First-principles data

crystal & symmetry & case & functional & remark & volume strain ε$_V$ [%] \\
\hline
tetragonal Li$_2$TlI$_3$ & P$\bar{4}$m2, tetragonal & under 2 GPa & DFT-r2SCAN & - & -8.925 \\
wurtzite ZnSe & P6$_3$mc, hexagonal & under 3 GPa & DFT-PBEsol & - & -4.097 \\
tetragonal Al$_3$As$_2$Sb & I$\bar{4}$m2, tetragonal & under 6 GPa & DFT-r2SCAN & - & -7.231 \\
tetragonal Rb$_2$PdF$_5$ & P4/mmm, tetragonal & under 2.5 GPa & DFT-r2SCAN & - & -8.924 \\
monoclinic CuBOSe & Cc, monoclinic & under 1.5 GPa & DFT-PBEsol & - & -2.279 \\
tetragonal Li$_3$NbO$_4$ & I4/mmm, tetragonal & under 3 GPa & DFT-r2SCAN & - & -2.647 \\
tetragonal Ca$_8$SnGeP$_2$ & I4/mmm, tetragonal & under 3 GPa & DFT-r2SCAN & - & -6.206 \\
15R-SiC & - & under 20 GPa & DFT-r2SCAN & - & -7.312 \\
tetragonal Li$_2$InGaSe$_4$ & I$\bar{4}$, tetragonal & under 3 GPa & DFT-r2SCAN & - & -6.769 \\
trigonal Cu$_2$HfP$_2$ & P$\bar{3}$m1, trigonal & under 4 GPa & DFT-r2SCAN & - & -2.649 \\
tetragonal AgPbTeF & P4/nmm, tetragonal & under 3 GPa & DFT-r2SCAN & - & -4.752 \\
Hf$_2$InC MAX phase & - & under 12 GPa & DFT-r2SCAN & - & -7.105 \\
BeSO4 & I-4 & at 4.5 GPa & DFT-PBEsol & - & -11.52 \\
rhombohedral Mg$_3$Hg$_2$Te$_5$ & R3m, rhombohedral & under 2 GPa & DFT-HSE06 & - & -4.598 \\
RuCuBi2O6 & R3 & at 6 GPa & DFT-PBEsol & not the ground state & -10.40 \\
Nb2Ni3RhAl6 & I4mm & at 20 GPa & DFT-r2SCAN & - & -9.132 \\